Task: estimate the r2SCAN result for the recoil ejection of HfF4 from the surface of rearranged form of fluorinated monoclinic HfO2(-111), with F, then modified (O replaced by 2 F: 4.6 per nm²) (kick along the outward normal to the group HfF4 as a whole with ligands that it shared with its neighbours, which has 2 Hf-F and 2 F-Hf bonds to the surface and whose Hf lies 1.26 Å below the highest atom, 1.31 nm² cell at 0 K).
Answer: pre-recoil average Bader net charge of the hafnium atoms bonded to it 2.80 e